At the r²SCAN+rVV10 level, the etch step (*Ge)GeBr3 + HCl(g) → *GeH + GeBr3Cl(g) (HCl breaking the last Ge-Ge back bond; once the site has reacted with 2 Br2) on Br-terminated Ge(100)-(2×1) (one Br per dimer atom) (1.28 nm² supercell) (remark: includes the strain of a crowded layer; may include the relief of strain in an etched pit; other bonds change too) shows a length of the newly formed Ge–H bond in the product of 1.52 Å.